Simulation summary

Ni3AuIn8 [Pm-3m] / r²SCAN / crystal density 8.665 g/cm3 / ⟨dNN⟩ 2.700 Å / lattice parameter a 6.279 Å / avg. distance from Au to its 8 NNs 2.807 Å / avg. distance from Ni to its 8 NNs 2.691 Å
C5Sb4 [R3c] / r2SCAN+D3(BJ) / crystal density 5.790 g/cm3 / ⟨dNN⟩ 1.777 Å / c-axis length 13.91 Å / d_avg (Sb site to first-shell neighbours) 2.140 Å
LaAlPb [I4_1md] / GGA-PBEsol / crystal density 7.597 g/cm3 / ⟨dNN⟩ 2.909 Å / lattice parameter a 4.510 Å / c-axis length 16.04 Å / mean distance d_avg of the 3 nearest atoms from the Pb site 2.639 Å
MgHg2O3 [P-3m1] / r²SCAN / crystal density 10.31 g/cm3 / ⟨dNN⟩ 2.287 Å / lattice parameter a 3.239 Å / c-axis length 8.388 Å / mean distance d_avg of the 6 nearest atoms from the Hg site 2.431 Å
Ca4BiTe2Br [I4/mmm] / HSE / crystal density 4.508 g/cm3 / ⟨dNN⟩ 3.146 Å / lattice parameter a 6.343 Å / c-axis length 12.90 Å / avg. distance from Ca to its 6 NNs 3.190 Å
Mn2Al3In [Fmmm] / r²SCAN / crystal density 4.764 g/cm3 / ⟨dNN⟩ 2.584 Å / lattice parameter a 5.442 Å / lattice parameter b 8.661 Å / c-axis length 9.042 Å / avg. distance from Al to its 10 NNs 2.830 Å
SrBe2P2 [P-3m1] / r²SCAN / crystal density 3.194 g/cm3 / ⟨dNN⟩ 2.385 Å / lattice parameter a 3.814 Å / c-axis length 6.918 Å / mean distance d_avg of the 4 nearest atoms from the Be site 2.270 Å
MoO3 [P4/ncc] / HSE / crystal density 4.257 g/cm3 / ⟨dNN⟩ 1.776 Å / lattice parameter a 5.135 Å / c-axis length 8.519 Å / avg. distance from Mo to its 5 NNs 1.839 Å; vs measured: MoO3 (rhombic, Pnma): density = 4.7 g/cm³
Cr2MoFe [Fm-3m] / r²SCAN (remark: not the ground state; doubtful) / crystal density 8.254 g/cm3 / ⟨dNN⟩ 2.557 Å / lattice parameter a 5.904 Å / mean distance d_avg of the 8 nearest atoms from the Cr site 2.557 Å
NaMgP [P4/nmm] / r²SCAN / crystal density 2.049 g/cm3 / ⟨dNN⟩ 2.690 Å / lattice parameter a 4.292 Å / c-axis length 6.887 Å / avg. distance from P to its 9 NNs 2.906 Å
SrCaSn4Se6 [C2/m] / r²SCAN / crystal density 5.286 g/cm3 / ⟨dNN⟩ 2.928 Å / lattice parameter a 7.470 Å / lattice parameter b 12.89 Å / c-axis length 7.423 Å / cell angle beta (conventional cell) 108.9 deg
AgCu4 [I4/m] / r²SCAN / crystal density 9.507 g/cm3 / ⟨dNN⟩ 2.542 Å / lattice parameter a 5.864 Å / c-axis length 3.678 Å / mean distance d_avg of the 12 nearest atoms from the Ag site 2.633 Å